DFT results

When PdTi (space group P4/mmm) is calculated with rev-vdW-DF2, the calculated band gap is 0.00 eV.
When Al4CN2S (space group I-42m) is calculated with r2SCAN+D3(BJ), the calculated band gap is 1.28 eV.
We ran HSE on a (001) film of YAl (about 11 Å thick) and found that its calculated band gap is 0.00 eV.
We ran HSE on Hg2BeS3 (space group Cmc21) and found that its calculated band gap is 1.85 eV.
We ran MS1 on orthorhombic silver indium selenide and found that its calculated band gap is 0.40 eV. In the lab, AgInSe2 (chalcopyrite, I-42d) shows a band gap of 1.24 eV (300 K).
When Mg3Sc4Al (space group P4/mmm) is calculated with DFT-LDA, the calculated band gap is 0.00 eV.
We ran r²SCAN on CoNi2Al2 (space group R-3m) and found that its calculated band gap is 0.00 eV.
We ran HSE on TiNb3C3 (space group R3m) and found that its calculated band gap is 0.00 eV.
We ran HSE on a (10-10) film of In2MgAs2 (thickness t ≈ 10 Å (ordered-cell indices), Al substitution at the outermost In sites) and found that its calculated band gap is 0.00 eV.
We ran DFT-LDA on ZrBi (space group P4/nmm) and found that its calculated band gap is 0.00 eV.
We ran HISS on an AuRh2Zr2(100) slab (space group P4/mbm) (thickness t = 11.0 Å) and found that its calculated band gap is 0.00 eV.
When an Ag2Pt3(110) slab (space group I4/mmm) (thickness t = 3.9 Å) is calculated with HISS, the calculated band gap is 0.00 eV.